| Crystal | Space group | System | Theory | Remark | Result |
|---|---|---|---|---|---|
| (0001)-oriented α-quartz SiO₂ with 2 F in place of each of 4.9 O atoms per nm² of its originally bare, siloxane-bridged surface | - | 1.44 nm² cell | r2SCAN+rVV10 | a rebuilt layer, which a real surface needn't reach | average Bader charge, before surface modification, on surface Si atoms that receive 2 added F 3.34 e; final-state mean Bader charge of surface silicon bonded to 2 added F 3.38 e; mean interatomic distance, prior to modification, along the Si–O back bonds that stay intact, for surface Si binding 2 added F 1.606 Å; avg. Si-O back bond length, modified surface, intact bonds, surface Si with 2 added F 1.606 Å |
| amorphous TiO₂ surface with an OH density of 4.1 nm⁻² | - | reaction Hf(MeCp)2Me(OMe) → Hf(MeCp)2(OMe)* + Me* (Hf(MeCp)2Me(OMe) = methoxo(methyl)bis(methylcyclopentadienyl)hafnium), 1.46 nm² cell, gas at 10 Pa | transition-state theory on ωB97M-V//r2SCAN+rVV10 | r2SCAN+rVV10 missed its lab check on sticking probabilities; a lower path may exist; one patch of a glass that a learned potential made; the product can fall back, so it assumes a further step that takes 1 s; the saddle covers only part of the step; with estimated vibrations | log₁₀ of the net reaction rate per surface site (s⁻¹) at 150 °C, side reactions ignored -0.8; log₁₀ of the net reaction rate per surface site (s⁻¹) at 250 °C, side reactions ignored -3.1; log₁₀ of the net reaction rate per surface site (s⁻¹) at 350 °C, side reactions ignored -5.5; log₁₀ of the net reaction rate per surface site (s⁻¹) at 450 °C, side reactions ignored -7.2 |
| *SiIN(CH₃)₂ → *N(CH₃)₂ + *SiI on the Si-terminated (10-12) facet of NbSi₂ | - | - | RPBE//rev-vdW-DF2 | not checked against measurements; a pose with a barely broken bond is lower | ΔE_rxn (species adsorbed separately) -0.43 eV |
| Ti–O bond scission in aqueous Ti(OH)₃-OTi(OH)₃, a molecular model of TiO₂, by H2O with the aid of NH₃ | - | 3 further explicit waters, etchant at 1 mol/L, hydrolysis | r2SCAN-D4/SMD//B3LYP-D4 | this method missed its lab check; the change with temperature is unreliable; the metal has fewer neighbors than in many solids, so may react far more easily than its film; the metal may hold too few waters; ωB97M-V's barriers on metals are below measured ones; forms with a further bridge, which can be much lower, were left out | log10 of the per-bond transition state theory rate in s⁻¹ at 80 °C in 1 M etchant 6.7 |
| H₂O at the mono-Cl-terminated Si(111) surface, one Cl per topmost Si | - | coverage 0.87 per nm², intact | rev-vdW-DF2//r2SCAN+rVV10 | not checked against measurements | energy of adsorption, negative when adsorption is favorable -0.12 eV |
| amorphous phase of InGaZnO₄ (270 K/ps quench) | - | O atom (bonded to 2 Ga and 1 Zn; 3.25 Å from the defect) at interstitial H (charge -1; as a hydroxyl; nearest metals Zn at 2.4 Å, Ga at 2.4 Å, Ga at 2.5 Å, In at 2.7 Å and Zn at 2.7 Å) | r²SCAN | such values missed their lab check; a learned potential made the glass; the structure isn't a minimum in HSE06; it may ionize in a larger cell; metals trap two of the electrons, and in HSE06 such forms are almost never as stable as charge +1 | nuclear quadrupole coupling constant C_Q of ¹⁷O 5.20 MHz; asymmetry parameter η of the electric field gradient tensor 0.77 |
| (0001)-cut slab of B4 (wurtzite, P63mc) AlN with 3 cationic layers and vacuum on both sides | - | 2×2 cell, with 3 × (F⁻ added on the positive face and H⁺ added on the negative face) per 33 Å² cell | one-shot HSE06 on r2SCAN+rVV10 orbitals and geometries | not checked against measurements; sensitive to the arrangement of H; the k-mesh can miss a band edge | electron affinity χ of the positively poled surface, referenced to the bulk conduction band minimum 4.21 eV; EA (bulk band edge, negative polar face) -0.45 eV |
| gas-phase reaction [BMe2(SMe)]2 → 2 BMe2(SMe) | - | - | r2SCAN-D4//PBE0-D3(BJ) | not checked against measurements | dissociation enthalpy at 298 K 34.8 kJ mol⁻¹ |
| wurtzite GaN | P63mc | Ru on Ga's site, net spin 0 μB at charge +1 and 1 μB at charge 0 | r²SCAN | such values missed their lab check | ΔE_rel at q = +1, initial geometry q = 0 0.59 eV; Huang–Rhys factor in charge state +1, starting from the geometry of charge state 0 12; effective phonon frequency ħΩ for charge state +1 in the +1/0 configuration coordinate diagram 41 meV; ΔE_rel at q = 0, initial geometry q = +1 0.55 eV; Huang–Rhys factor in charge state 0, starting from the geometry of charge state +1 12; effective phonon frequency ħΩ for charge state 0 in the +1/0 configuration coordinate diagram 40 meV |
| 1,3-cyclohexadiene on Rh(111) | - | 1.01 nm² cell, chd: 1,3-cyclohexadiene | rev-vdW-DF2 | at best metastable in rev-vdW-DF2; a forced packing, past saturation | Φ at 5.0 adsorbates per nm² 3.77 eV; mean Bader charge per adsorbate at 5.0 per nm² -0.22 e |
| a free-standing (011) film of 8 cation layers cut from monoclinic (P21/c) Hf0.5Zr0.5O2 | - | Hf and Zr in alternate planes, with 5 H2O taken up on each face per 38 Å² cell | r2SCAN+rVV10 | not checked against measurements | mean surface M–(μ_3-OH) distance 2.26 Å; mean net Bader charge of OH bridging 3 cations at the surface -0.70 e; average charge from Bader analysis for surface H₂O not attached to any cation -0.02 e; avg. M–H₂O bond length (surface H₂O, bound to 1 cation) 2.28 Å; ⟨q_Bader⟩ of μ_1-H₂O at the surface -0.01 e |
| gaseous W(N2) | - | name: (dinitrogen)tungsten | ωB97M-V//ωB97X-D3(BJ) | not checked against measurements; includes a large, rough spin-orbit shift; a ground state's spin is unsure | ionisation energy (vertical) 7.13 eV; adiabatic ionization energy 7.10 eV; vertical EA 0.45 eV |
| free pair of neutral nitrogen and neon atoms | - | lowest electronic state found, the interaction energy over the bare nuclei's repulsion | scalar-relativistic r2SCAN | not checked against measurements | screening function of the repulsive pair potential at 2.2 Å 0.000526; screening function of the repulsive pair potential at 2.4 Å 0.000231; screening function of the repulsive pair potential at 2.6 Å 8.9e-05 |
| reaction Ru(acac)2(CO)2* → Ru(acac)2(CO)* + CO* on Ru(0001) precovered with 5.0 H per nm² | - | 1.59 nm² cell, acac: acetylacetonate | rev-vdW-DF2 | this method missed its lab check on clean surfaces' barriers; the search may have missed a lower arrangement of the layer | Ea from the adsorbed reactant 0.08 eV; coverage-induced shift of the transition-state energy from its clean-surface value, both relative to the gas phase 0.17 eV |
| Σ29 (423)[11-2] symmetric tilt grain boundary in bcc Mo | - | - | r²SCAN | this method missed its lab check | grain boundary energy 2.058 J m⁻²; area-normalised excess volume 0.22 Å |
| Ge(OH)₃-OSi(OH)₃ + H2O (aqueous Ge–O cleavage, SiGe oxide cluster model) | - | 3 further explicit waters, in pure water, associative path | ωB97M-V/SMD//B3LYP-D4 | this method missed its lab check; the vibrations don't confirm a saddle | relative electronic energy of TS4 (Ge–O bond breaking, separated reactants set to zero) -20.5 kJ mol⁻¹ |
| amorphous indium gallium zinc oxide with an atomic ratio of In:Ga:Zn = 2:1:2 | - | Ga atom (bonded to 4 O; 3.67 Å from the defect) at an O vacancy (charge 0; the missing O was bonded to 1 In, 1 Ga and 1 Zn; nearest metals Zn at 1.7 Å, In at 1.8 Å, Ga at 2.4 Å, Zn at 2.9 Å and In at 3.2 Å) | LAK on r2SCAN geometries | such values missed their lab check; a learned potential made the glass | ⁷¹Ga NMR quadrupolar coupling parameter C_Q 18.3 MHz |
| gas-phase dissociation SiF3(StBu)⁻ (in loosely held pieces) → SiF3 + StBu⁻ | - | - | ωB97M-V//ωB97X-D3(BJ) | not checked against measurements | energy of dissociation at 0 K 3.01 eV |
| the gas-phase dissociative electron attachment e⁻ + VCp2 → VCp⁻ + Cp | - | - | B2GP-PLYP-D3(BJ)//ωB97X-D3(BJ) | not checked against measurements; a ground state's spin is unsure | thermochemical threshold at 0 K 4.78 eV |
| copper zirconium sulfide CuZr₂S₄ | Fd-3m | r2SCAN structure | r2SCAN + SOC + Boltzmann transport with a constant mean free path | not checked against measurements | [ρ(B) − ρ(0)]/ρ(0) (orbital, B ⊥ J, mean of three axes, Bλ = 100 T nm) 0.49 %; [ρ(B) − ρ(0)]/ρ(0) (orbital, B ⊥ J, mean of three axes, Bλ = 1000 T nm) 18 %; orbital Δρ∥/ρ0 averaged over three axes at Bℓ = 100 T·nm 0.046 %; orbital Δρ∥/ρ0 averaged over three axes at Bℓ = 1000 T·nm 1.2 % |
| ZrO₂ (polar orthorhombic Pca2₁) doped with In on 6.25% of the cation sublattice and charge-balanced by vacancies on 1.56% of O sites | - | stress-free, one quasi-random Zr30In2O63 cell, uniform polarization reversal with oxygen crossing the cation planes, through Pbcm | PBEsol | the same calculation in r2SCAN+rVV10 missed its lab check; real films switch at far lower fields | intrinsic coercive field from the maximum slope of the switching path, forward 16.9 MV/cm; ideal coercive field from the steepest point of the switching energy profile, backward 15.0 MV/cm |
| free pair of neutral bromine and yttrium atoms | - | lowest electronic state found, spin-unrestricted | scalar-relativistic r2SCAN | - | spin-squared expectation value ⟨S²⟩ at 2.2 Å 0.00 |
| the gas-phase dissociation CpH → C5H5 (SMILES [C]1=CCC=C1) + H | - | parent molecule: cyclopentadiene | PBE0-D3(BJ)//ωB97X-D3(BJ) | not checked against measurements | bond dissociation energy D_0 4.79 eV |
| O-vacancy defect with NH added, near the a-HfO₂/a-InGa₃Zn₂O₈ heterointerface | - | 0.7 Å into the amorphous InGa3Zn2O8 from interface 1 | HSE06 | one site in one model; a metastable level; the passivant doesn't stay bonded at the defect; this method missed its lab check | Et − Ev (+1/0), a-InGa₃Zn₂O₈ 1.33 eV |
| polar orthorhombic ZrO₂ (space group 29) with a cation-site Ti fraction of 12.5% | - | stress-free, one quasi-random Zr28Ti4O64 cell, uniform polarization reversal with the polar and spacer layers swapping roles | r2SCAN+rVV10 | this method missed its lab check; another path to the same state is lower; real films switch at far lower fields | intrinsic coercive field from the maximum slope of the switching path, forward 9.1 MV/cm; ideal coercive field from the steepest point of the switching energy profile, backward 10.8 MV/cm |
| first transition state in the aqueous cleavage of the Si-O bond of SiF3-OSi(OH)3 (a cluster model of SiO2) by HF with acetic acid | - | 3 further explicit waters, etchant at 1 mol/L, its parts already together, associative path; at this point: Si-F forms and H transfer | ωB97M-V/SMD//B3LYP-D4 | - | WBI(Si–O_leaving) 0.77; charge of the central Si in Knizia's intrinsic atomic orbital scheme 2.10 e; leaving O atom charge (IAO) -1.02 e; Wiberg bond index of the forming Si–F bond 0.17 |
| aqueous-phase conversion of [SiO(OH)₃]⁻ to [SiO₂(OH)₂]²⁻ with release of H⁺ | - | - | DLPNO-CCSD(T)/CBS//B3LYP-D4 plus ωB97M-V/SMD solvation with no outer waters and a literature proton hydration energy | the same calculation in ωB97M-V/SMD missed its lab check; the method's mean absolute error on like measurements is 4.4 log units | −log Ka at 25 °C 24.5 |
| gas-phase reaction SnCl4(NH3) → SnCl4 + NH3 | - | - | a collision-limit estimate on CCSD(T)//PBE0-D3(BJ) | not checked against measurements | log10(k∞,max/s⁻¹) at 200 °C 10.7; log10(k∞,max/s⁻¹) at 300 °C 11.7; log10(k∞,max/s⁻¹) at 400 °C 12.5 |
| Zn-O cleavage step in wet etching of In, Ga, Zn or Sn oxide (e.g. IGZO or ITO) with aqueous H₂SO₄ (cluster model Zn(OH)(H₂O)₂-OZn(OH)(H₂O)₂) | - | 3 further explicit waters, etchant at 1 mol/L, its parts already together, a path on which the metal first binds the new group | ωB97M-V/SMD//B3LYP-D4 | this method missed its lab check; includes the metal's uptake of water; the metal may hold too few waters; forms with a further bridge, which can be much lower, were left out | Gibbs free energy of association of the separated reactants into the reactant complex at 25 °C -110.9 kJ mol⁻¹; relative Gibbs energy of TS1 (Zn-O formation, 25 °C, separated reactants taken as zero) -103.5 kJ mol⁻¹; ΔG(INT) relative to isolated reactants (bond unbroken, new metal-bound group other than H₂O, T = 25 °C) -122.4 kJ mol⁻¹; ΔG_TS2 (Zn-O breaking + H transfer, T = 25 °C, relative to the free reactants) -84.0 kJ mol⁻¹; Gibbs energy ΔG of the post-reactive complex relative to the reactants at infinite separation (25 °C) -96.1 kJ mol⁻¹ |
| perovskite SrTiO3 with 1 Zr for Ti in 4 formula units | - | (111) film at -2% biaxial strain, space group P1 | PBEsol | not checked against measurements; for one orientation of the dopants | ΔE_strain relative to the unstrained structure 46.8 meV per formula unit; average in-plane stress (tensile positive) -6.3 GPa |
| antiferrodistortive O₃SrTi | - | Cu_Ti defect, charge -2, spin 1/2, about C1 symmetry, nucleus: Ti with 6 O at 1.86 to 2.06 Å, 3.84 Å from the atom with the most spin, mean of 2 alike | PBEsol on HSE06 geometries | some of the distortion may be the host's own | local spin population from Voronoi analysis 0.016 electrons |
| amorphous SiOₓ with x = 1.75 (modelled as Si40O70) | - | reaction Si-Si + H2O → Si-OH + H-Si of one molecule with one Si-Si bond, lowest found in a search over such bonds | PBE0-D3(BJ) on r2SCAN+rVV10 geometries | barely checked against measurements; the glass is a bond-switching model; probably about 0.2 eV too low, to judge by coupled cluster on molecules | transition-state energy relative to the gas-phase molecule and pristine glass 1.74 eV |